Q: What does r2SCAN+rVV10 give for the etch step ClF(g) → Cl (on the site's own Si) + F (on a further Si and a further Si), with the surface's Si-Si parted (the first reaction of ClF near the Si-Si dimer bond of (*Si)2(*SiF)SiF) on F-terminated Si(100)-(2×1) (one F per dimer atom) (1.18 nm² cell)?
A: The F-Cl distance at the transition state (a bond that the reaction breaks) is 1.87 Å and the lower bound on the transition state's imaginary frequency is 281 cm-1.